First-principles data

Formula & System & Functional & Remark & Result \\
\hline
an Al vacancy near the interface of Si3N4 on the polar faces of Al0.25Ga0.75N & 3.9 Å into the Al0.25Ga0.75N from interface 2, the N face, (000-1), of Al0.25Ga0.75N against Si3N4, at a site bonded to 4 N & HISS & one site in one model; the same calculation in HSE06 missed its lab check & spacing of the (q/q−1) and (q+1/q) charge transition levels, U_eff = ε(q/q−1) − ε(q+1/q), at q = 0 0.60 eV \\
O_i near SiO₂ on polar-face 4H-SiC (model 3) & interface 1, SiO₂ against the Si face ((0001)) of 4H-SiC, 5.6 Å into the 4H-SiC, bonded to 1 C and 2 Si when charged +2, to 4 Si when charged -2 & r2SCAN & one site in one model; a charge may be bound only by the small cell; its depth differs with its charge; the same calculation in HSE06 missed its lab check & spacing of the (q/q−1) and (q+1/q) charge transition levels, U_eff = ε(q/q−1) − ε(q+1/q), at q = 0 3.05 eV; spacing of the (q/q−1) and (q+1/q) charge transition levels, U_eff = ε(q/q−1) − ε(q+1/q), at q = -1 -1.77 eV \\